First-principles data

We ran HSE06 ΔSCF on r2SCAN+rVV10 geometries on a surface N atom (bonded to 3 Si; 2.0 Å below the adsorbate-free surface's top heavy atom; N-Si 1.75 to 1.77 Å; one of 2 alike) beside intact adsorbed SiMe3(NMe2) on clean (101̄0) surface of β-Si₃N₄ (coverage 0.76 per nm²) (remark: its lab check passed, but had no case like this; a bond of the surface opens) and found that its EB(N 1s) (adsorbate-free surface E_vac = 0, calibrated to one experimental line) is 403.30 eV and its N 1s BE shift from the substrate signal is -0.29 eV.
We ran HSE06 ΔSCF on r2SCAN+rVV10 geometries on an N atom (in C8H19N2Ta; bonded to 2 C and Ta) of the adsorbed product of the step O-H* + O-Ta(NtBu)(NEt2)2* → (O)2Ta(NtBu)(NEt2)* + HNEt2 (earlier: Ta(NtBu)(NEt2)3 binds at O-H and loses NEt2 as HNEt2) on OH-terminated amorphous Ta₂O₅ (4.7 OH nm⁻²) (coverage 0.79 per nm²) (remark: its lab check passed, but had no case like this; one small patch, and a learned potential made the glass; the surface is metastable, as it has a lower form; the product may have lower forms) and found that its EB(N 1s) (adsorbate-free surface E_vac = 0, calibrated to one experimental line) is 402.47 eV.
When an N atom (bonded to 2 C and Hf; N-C 1.45 Å, N-Hf 2.01 Å; one of 2 alike) of intact adsorbed Hf(NEtMe)4 on amorphous InGaZnO4 with 6.9 OH per nm² (coverage 0.43 per nm²) is calculated with r2SCAN ΔSCF on r2SCAN+rVV10 geometries (remark: its lab check passed, but had no case like this; one small patch, and a learned potential made the glass; the surface is metastable, as it has a lower form; at best metastable, as a reacted form is lower), the EB(N 1s) (adsorbate-free surface E_vac = 0, calibrated to one experimental line) is 402.55 eV.
When an N atom (in C4H11NSi; bonded to 2 C and Si, and to Ru of the surface) of reacted SiH3(NEt2) (split into C4H11NSi (on O and Ru) and 2 × H (on Ru)) on (2×2)-O_hcp/Ru(0001) at θ_O = 0.25 (coverage 0.99 per nm²) is calculated with PBEsol ΔSCF on r2SCAN+rVV10 geometries (remark: its lab check passed, but had no case like this; other products may be lower), the N 1s BE (vs. EF, one-point calibration to experiment) is 398.72 eV.